gas-phase ligand exchange Cu(iPr-amd) + BH3 → CuH + BH2N(C(CH3)(NCH(CH3)2))(CH(CH3)2), iPr-amd: N,N'-diisopropylacetamidinate / ωB97X-D3(BJ) / R_Cu–N (reacting bond in reactant 1): 2.02 angstrom / MBO of the reacting Cu–N bond in reactant 1: 0.97 / Hirshfeld partial charge on the Cu atom of the first reactant: 0.36 e / length of the boron–hydrogen bond that reacts in the second reactant: 1.20 angstrom / Mayer bond order of the reacting B-H bond in the second reactant: 0.98 / Hirshfeld (stockholder) charge of boron in the second reactant: 0.18 e